r2SCAN+rVV10 run on barium-doped Hf0.5Zr0.5O2 in the polar Pca2_1 phase, Ba on 3.12% of cation sites with compensating V_O on 1.56% of O sites, (001) film, 0% biaxial strain, one Zr16Hf15BaO63 SQS finished: mean Born dynamical charge of Ba = 2.86 e, mean Born dynamical charge of Hf = 5.24 e, mean Born dynamical charge of Zr = 5.30 e, mean Born dynamical charge of O = -2.64 e
r2SCAN+rVV10 run on barium-doped ZrO2 in the polar Pca2_1 phase, Ba on 3.12% of cation sites with compensating V_O on 1.56% of O sites, (001) film, -1% biaxial strain, one Zr31BaO63 SQS finished: mean Born dynamical charge of Ba = 2.87 e, mean Born dynamical charge of Zr = 5.36 e, mean Born dynamical charge of O = -2.68 e